Simulation summary

ordered HgS0.5Se0.5 [R-3m, No. 166] (on the lattice of Pb2SSe) was studied in DFT-PBE, where its stiffness matrix element C44 equals -1.70 GPa.
Within PET-OMAD-S (machine-learned potential), W2SiC [P4/mmm, No. 123] (on the lattice of Ta2SiC) is found to have a stiffness matrix element C44 of 25.02 GPa, a VRH Poisson's ratio of 0.380, a longitudinal sound velocity vl (polycrystalline) of 4.596 km/s, a polycrystalline transverse sound velocity of 2.023 km/s and a ΘD (elastic) of 283.5 K.
B2 ScAl was studied in MS2, where its stiffness matrix element C44 equals 104.3 GPa, its directionally averaged bare plasma frequency equals 3.581 eV, its ⟨ρλ⟩ (orientational average) equals 20.57 10⁻¹⁶ Ω m² and its VRH Poisson's ratio equals 0.254.
Within MACE-MPA-0 (machine-learned potential), ScBiIn2O6 [P-3m1] is found to have a stiffness matrix element C44 of 59.86 GPa, a VRH Poisson's ratio of 0.349, a longitudinal sound velocity vl (polycrystalline) of 5.507 km/s, a polycrystalline transverse sound velocity of 2.652 km/s and a ΘD (elastic) of 364.3 K.
Within PET-OMAD-S (machine-learned potential), InGa2SbAs2 [P3m1, No. 156] is found to have a stiffness matrix element C44 of 24.77 GPa.
Within DFT-r2SCAN, face-centered cubic Ti is found to have a stiffness matrix element C44 of 65.23 GPa, a VRH Poisson's ratio of 0.341, a longitudinal sound velocity vl (polycrystalline) of 5.999 km/s, a polycrystalline transverse sound velocity of 2.950 km/s and a ΘD (elastic) of 381.0 K. In the lab, Ti (P63/mmc) shows a Poisson's ratio of 0.32 (commercially pure), a longitudinal speed of sound of 6260 m/s, or 6.26 km/s (293 K) and a transverse speed of sound of 3182 m/s (293 K). In the lab, Ti (phase not stated) shows a Debye temperature of 420 K (calorimetric, from low-temperature heat capacity).
B1 HfN was studied in DFT (LDA), where its stiffness matrix element C44 equals 131.3 GPa, its VRH Poisson's ratio equals 0.255, its longitudinal sound velocity vl (polycrystalline) equals 6.194 km/s, its polycrystalline transverse sound velocity equals 3.550 km/s and its ΘD (elastic) equals 525.9 K. When HfN (Fm-3m) is measured, the C44 is 150 GPa (rock salt), the Poisson's ratio is 0.25 (cubic) and the Debye temperature is 421 K (B1, calorimetric, computed per mole of metal atoms only, low-temperature specific heat).
Within PET-OMat-S (machine-learned potential), Bi2SbTe3 [P-3m1, No. 164] is found to have a stiffness matrix element C44 of 34.70 GPa.
Cu3Au-type NbIr3 was studied in DFT-PBEsol, where its stiffness matrix element C44 equals 269.8 GPa, its VRH Poisson's ratio equals 0.236, its longitudinal sound velocity vl (polycrystalline) equals 5.809 km/s, its polycrystalline transverse sound velocity equals 3.415 km/s and its ΘD (elastic) equals 460.9 K.
L12 NbRh3 was studied in DFT-PBEsol, where its stiffness matrix element C44 equals 202.7 GPa, its directionally averaged bare plasma frequency equals 5.691 eV, its ⟨ρλ⟩ (orientational average) equals 9.373 10⁻¹⁶ Ω m², its VRH Poisson's ratio equals 0.256, its longitudinal sound velocity vl (polycrystalline) equals 6.556 km/s and its polycrystalline transverse sound velocity equals 3.754 km/s.
Within SevenNet-0 (machine-learned potential), ordered Hf0.25Zr0.75O2 [R-3m, No. 166] is found to have a stiffness matrix element C44 of 134.0 GPa.
Within PET-OMAD-S+D3(BJ) (machine-learned potential), Ga4TeSe3 [P-3m1] (P-3m1 order with 17% unlike pairs) is found to have a stiffness matrix element C44 of 12.98 GPa and a VRH Poisson's ratio of 0.262.